Simulation summary

[BEEF-vdW] InZn2Sc3 (space group P4/mmm): single-crystal elastic constant C33 = 89.25 GPa, single-crystal elastic constant C44 = 64.24 GPa, polycrystalline Poisson's ratio ν (Hill average) = 0.261, polycrystalline longitudinal sound velocity = 4.839 km s⁻¹, v_t (polycrystal) = 2.753 km s⁻¹, Debye temperature Θ_D from the average sound velocity = 334.4 K
[GGA-PBEsol] NiW4Ta5 (space group P4/mmm): single-crystal elastic constant C33 = 378.1 GPa, single-crystal elastic constant C44 = 65.27 GPa, polycrystalline Poisson's ratio ν (Hill average) = 0.363, polycrystalline longitudinal sound velocity = 4.489 km s⁻¹, v_t (polycrystal) = 2.084 km s⁻¹, Debye temperature Θ_D from the average sound velocity = 276.9 K
[HSE12s] Al2MoNb3C2 (space group P3m1): single-crystal elastic constant C33 = 318.2 GPa, single-crystal elastic constant C44 = 162.1 GPa, polycrystalline Poisson's ratio ν (Hill average) = 0.233, polycrystalline longitudinal sound velocity = 7.434 km s⁻¹, v_t (polycrystal) = 4.389 km s⁻¹, Debye temperature Θ_D from the average sound velocity = 600.9 K
[GGA-PBEsol] Ir2CoLa6Ba3 (space group P-31m): single-crystal elastic constant C33 = 28.19 GPa, single-crystal elastic constant C44 = 8.19 GPa, polycrystalline Poisson's ratio ν (Hill average) = 0.298, polycrystalline longitudinal sound velocity = 2.423 km s⁻¹, v_t (polycrystal) = 1.299 km s⁻¹, Debye temperature Θ_D from the average sound velocity = 130.0 K
[r²SCAN] HgZr4Hf (space group P4/mmm): single-crystal elastic constant C33 = 139.7 GPa, single-crystal elastic constant C44 = 54.96 GPa, polycrystalline Poisson's ratio ν (Hill average) = 0.326, polycrystalline longitudinal sound velocity = 4.040 km s⁻¹, v_t (polycrystal) = 2.055 km s⁻¹, Debye temperature Θ_D from the average sound velocity = 242.8 K
[GGA-PBEsol] Cu3Zr5 (space group P4/mmm): single-crystal elastic constant C33 = 152.1 GPa, single-crystal elastic constant C44 = 62.80 GPa, polycrystalline Poisson's ratio ν (Hill average) = 0.338, polycrystalline longitudinal sound velocity = 4.917 km s⁻¹, v_t (polycrystal) = 2.431 km s⁻¹, Debye temperature Θ_D from the average sound velocity = 308.7 K
[GGA-PBEsol] Al4Co2AgRu (space group I4/mmm): single-crystal elastic constant C33 = 227.9 GPa, single-crystal elastic constant C44 = 113.2 GPa, polycrystalline Poisson's ratio ν (Hill average) = 0.275, polycrystalline longitudinal sound velocity = 6.564 km s⁻¹, v_t (polycrystal) = 3.657 km s⁻¹, Debye temperature Θ_D from the average sound velocity = 518.8 K
[rev-vdW-DF2] TiHf3Se8 (space group R-3m): single-crystal elastic constant C33 = 36.42 GPa, single-crystal elastic constant C44 = 3.70 GPa, polycrystalline Poisson's ratio ν (Hill average) = 0.290
[r²SCAN] CoTaGe2 (space group P4/nmm), keeping the HfCoGe2 lattice: single-crystal elastic constant C33 = 207.9 GPa, single-crystal elastic constant C44 = 92.76 GPa, polycrystalline Poisson's ratio ν (Hill average) = 0.235, polycrystalline longitudinal sound velocity = 4.840 km s⁻¹, v_t (polycrystal) = 2.849 km s⁻¹, Debye temperature Θ_D from the average sound velocity = 376.2 K
[HSE06] Al5GaInSb7 (space group R3m): single-crystal elastic constant C33 = 107.8 GPa, single-crystal elastic constant C44 = 27.94 GPa, polycrystalline Poisson's ratio ν (Hill average) = 0.255, theoretical Vickers hardness (H_v, empirical model) = 4.766 GPa, polycrystalline longitudinal sound velocity = 4.556 km s⁻¹, v_t (polycrystal) = 2.613 km s⁻¹
[HSE06] Al5Ag2Ta (space group I4/mmm): single-crystal elastic constant C33 = 124.4 GPa, single-crystal elastic constant C44 = 61.08 GPa, polycrystalline Poisson's ratio ν (Hill average) = 0.248, polycrystalline longitudinal sound velocity = 5.169 km s⁻¹, v_t (polycrystal) = 2.992 km s⁻¹, Debye temperature Θ_D from the average sound velocity = 388.7 K
[GGA-PBEsol] Zr8Y (space group P6/mmm): single-crystal elastic constant C33 = 192.2 GPa, single-crystal elastic constant C44 = 36.05 GPa, polycrystalline Poisson's ratio ν (Hill average) = 0.280, polycrystalline longitudinal sound velocity = 4.882 km s⁻¹, v_t (polycrystal) = 2.698 km s⁻¹, Debye temperature Θ_D from the average sound velocity = 314.9 K
[r²SCAN] Al2AgS4 (space group P-42m): single-crystal elastic constant C33 = 62.03 GPa, single-crystal elastic constant C44 = 16.26 GPa, polycrystalline Poisson's ratio ν (Hill average) = 0.348
[LDA] HgCdMg2Se4 (space group I-42m): single-crystal elastic constant C33 = 59.37 GPa, single-crystal elastic constant C44 = 19.54 GPa, polycrystalline Poisson's ratio ν (Hill average) = 0.386, polycrystalline longitudinal sound velocity = 3.711 km s⁻¹, v_t (polycrystal) = 1.600 km s⁻¹, Debye temperature Θ_D from the average sound velocity = 179.9 K
[GGA-PBEsol] W2RuPt (space group P4/mmm): single-crystal elastic constant C33 = 554.5 GPa, single-crystal elastic constant C44 = 225.5 GPa, polycrystalline Poisson's ratio ν (Hill average) = 0.269, polycrystalline longitudinal sound velocity = 5.572 km s⁻¹, v_t (polycrystal) = 3.131 km s⁻¹, Debye temperature Θ_D from the average sound velocity = 422.8 K
[r²SCAN] Pd2TiHfGe4 (space group P4mm): single-crystal elastic constant C33 = 195.4 GPa, single-crystal elastic constant C44 = 74.40 GPa, polycrystalline Poisson's ratio ν (Hill average) = 0.278, polycrystalline longitudinal sound velocity = 4.872 km s⁻¹, v_t (polycrystal) = 2.700 km s⁻¹, Debye temperature Θ_D from the average sound velocity = 352.5 K
[GGA-PBEsol] AlNaSe2 (space group I4/mcm): single-crystal elastic constant C33 = 112.1 GPa, single-crystal elastic constant C44 = 14.94 GPa, polycrystalline Poisson's ratio ν (Hill average) = 0.298
[GGA-PBEsol] GaInLu4N2 (space group P-6m2), keeping the Y4InGaN2 lattice: single-crystal elastic constant C33 = 137.3 GPa, single-crystal elastic constant C44 = 49.66 GPa, polycrystalline Poisson's ratio ν (Hill average) = 0.194, polycrystalline longitudinal sound velocity = 3.829 km s⁻¹, v_t (polycrystal) = 2.361 km s⁻¹, Debye temperature Θ_D from the average sound velocity = 286.0 K
[GGA-PBEsol] NbGaSr2O6 (space group I4/m): single-crystal elastic constant C33 = 290.8 GPa, single-crystal elastic constant C44 = 32.18 GPa, polycrystalline Poisson's ratio ν (Hill average) = 0.347, polycrystalline longitudinal sound velocity = 6.492 km s⁻¹, v_t (polycrystal) = 3.143 km s⁻¹, Debye temperature Θ_D from the average sound velocity = 457.1 K
[r²SCAN] Cs2TeO3 (space group P321): single-crystal elastic constant C33 = 32.38 GPa, single-crystal elastic constant C44 = 6.09 GPa, polycrystalline Poisson's ratio ν (Hill average) = 0.334, polycrystalline longitudinal sound velocity = 2.627 km s⁻¹, v_t (polycrystal) = 1.313 km s⁻¹, Debye temperature Θ_D from the average sound velocity = 146.8 K
[r²SCAN] Sr2NiAu (space group P63/mmc): single-crystal elastic constant C33 = 33.33 GPa, single-crystal elastic constant C44 = 5.31 GPa, polycrystalline Poisson's ratio ν (Hill average) = 0.336, polycrystalline longitudinal sound velocity = 2.755 km s⁻¹, v_t (polycrystal) = 1.370 km s⁻¹, Debye temperature Θ_D from the average sound velocity = 143.5 K
[GGA-PBEsol] IrRuSc4 (space group I422), at 4 GPa: single-crystal elastic constant C33 = 219.1 GPa, single-crystal elastic constant C44 = 18.91 GPa, polycrystalline Poisson's ratio ν (Hill average) = 0.373, polycrystalline longitudinal sound velocity = 4.914 km s⁻¹, v_t (polycrystal) = 2.213 km s⁻¹, Debye temperature Θ_D from the average sound velocity = 279.8 K
[HSE06] Al3RhMg2 (space group R-3m), at 10 GPa: single-crystal elastic constant C33 = 302.3 GPa, single-crystal elastic constant C44 = 88.96 GPa, polycrystalline Poisson's ratio ν (Hill average) = 0.244, polycrystalline longitudinal sound velocity = 7.762 km s⁻¹, v_t (polycrystal) = 4.516 km s⁻¹, Debye temperature Θ_D from the average sound velocity = 600.8 K
[PBEsol+U+D4] Zn2SeO (space group P-4m2): single-crystal elastic constant C33 = 99.61 GPa, single-crystal elastic constant C44 = 34.86 GPa, polycrystalline Poisson's ratio ν (Hill average) = 0.355, polycrystalline longitudinal sound velocity = 4.865 km s⁻¹, v_t (polycrystal) = 2.304 km s⁻¹, Debye temperature Θ_D from the average sound velocity = 305.9 K
[HSE06] Ni2CoMgB (space group P4/mmm): single-crystal elastic constant C33 = 390.1 GPa, single-crystal elastic constant C44 = 81.29 GPa, polycrystalline Poisson's ratio ν (Hill average) = 0.286, polycrystalline longitudinal sound velocity = 6.714 km s⁻¹, v_t (polycrystal) = 3.676 km s⁻¹, Debye temperature Θ_D from the average sound velocity = 549.6 K
[r²SCAN] YGeTaO6 (space group P-31c), keeping the YTiTaO6 lattice: single-crystal elastic constant C33 = 186.4 GPa, single-crystal elastic constant C44 = 76.34 GPa, polycrystalline Poisson's ratio ν (Hill average) = 0.286, polycrystalline longitudinal sound velocity = 6.284 km s⁻¹, v_t (polycrystal) = 3.439 km s⁻¹, Debye temperature Θ_D from the average sound velocity = 492.4 K
[r²SCAN] Al6PtCu3Ru2 (space group P4/mmm): single-crystal elastic constant C33 = 214.8 GPa, single-crystal elastic constant C44 = 107.5 GPa, polycrystalline Poisson's ratio ν (Hill average) = 0.304, polycrystalline longitudinal sound velocity = 5.902 km s⁻¹, v_t (polycrystal) = 3.132 km s⁻¹, Debye temperature Θ_D from the average sound velocity = 439.5 K
[r²SCAN] SrCu (space group P63/mmc): single-crystal elastic constant C33 = 38.61 GPa, single-crystal elastic constant C44 = 6.84 GPa, polycrystalline Poisson's ratio ν (Hill average) = 0.296, polycrystalline longitudinal sound velocity = 3.222 km s⁻¹, v_t (polycrystal) = 1.734 km s⁻¹, Debye temperature Θ_D from the average sound velocity = 183.2 K
[HSEsol] Cu2Rh3Ba (space group P6/mmm): single-crystal elastic constant C33 = 213.0 GPa, single-crystal elastic constant C44 = 63.00 GPa, polycrystalline Poisson's ratio ν (Hill average) = 0.336, polycrystalline longitudinal sound velocity = 4.640 km s⁻¹, v_t (polycrystal) = 2.309 km s⁻¹, Debye temperature Θ_D from the average sound velocity = 301.6 K
[r²SCAN] TiNi4S4 (space group I-42m): single-crystal elastic constant C33 = 157.1 GPa, single-crystal elastic constant C44 = 41.95 GPa, polycrystalline Poisson's ratio ν (Hill average) = 0.351, polycrystalline longitudinal sound velocity = 5.831 km s⁻¹, v_t (polycrystal) = 2.791 km s⁻¹, Debye temperature Θ_D from the average sound velocity = 374.8 K
[PBEsol+D3(BJ)] LaKO2 (space group P6_3/mmc), at 10 GPa: single-crystal elastic constant C33 = 149.4 GPa, single-crystal elastic constant C44 = 45.19 GPa, polycrystalline Poisson's ratio ν (Hill average) = 0.319, polycrystalline longitudinal sound velocity = 5.933 km s⁻¹, v_t (polycrystal) = 3.059 km s⁻¹, Debye temperature Θ_D from the average sound velocity = 405.7 K
[GGA-PBEsol] PdRu3Zr8 (space group P4/mmm): single-crystal elastic constant C33 = 191.2 GPa, single-crystal elastic constant C44 = 68.63 GPa, polycrystalline Poisson's ratio ν (Hill average) = 0.311, polycrystalline longitudinal sound velocity = 5.214 km s⁻¹, v_t (polycrystal) = 2.728 km s⁻¹, Debye temperature Θ_D from the average sound velocity = 342.5 K